DFT results

- clean W(110) surface, surface W atom (bonded to 10 W, and to Cl and In of the adsorbate; 0.1 Å above the adsorbate-free surface's top heavy atom) beside reacted InCl3 (split into In (on W) and 3 × Cl (on W)), areal coverage of 0.88 per square nanometer: r2SCAN ΔSCF on r2SCAN+rVV10 geometries (remark: its lab check passed, but had no case like this; other products may be lower) W 4f7/2 core-level binding energy relative to E<sub>F</sub> (calibrated against one experimental peak) 31.32 eV, XPS chemical shift of W 4f7/2 from the substrate component -0.07 eV, initial-state W 4f7/2 chemical shift referenced to the substrate signal 0.10 eV, final-state contribution to the W 4f7/2 core-level shift relative to the substrate peak -0.17 eV